Simulation summary

r2SCAN meta-GGA predicts that a (210)-oriented Ir surface (space group Fm$\bar{3}$m) (surface relaxed with 1×1 periodicity, 15.5 Å slab terminated at a 0.86 Å interplanar gap, Ir lying 1.48 Å inward of the highest surface atom) has an outward displacement from the bulk site of 0.06 Å, a lateral displacement from the bulk site of 0.03 Å, a Bader charge of 0.02 e and a shortest Ir-Ir distance of 2.583 Å.

DFT (PBEsol) gives the A step (close-packed, with a square microfacet) on the (111) surface of Ni (space group Fm-3m) (unreconstructed, one layer high, from the vicinal (112) surface with terraces 5.7 Å wide, for the Ni atom with 10 neighbours within 2.94 Å) an outward displacement from the bulk site (normal to the vicinal surface) of 0.05 Å, a mean change in its bond lengths from the bulk of 0.0 %, a centre of its occupied d states (relative to the Fermi level) of -1.88 eV and an atomic magnetic moment of 0.67 μB.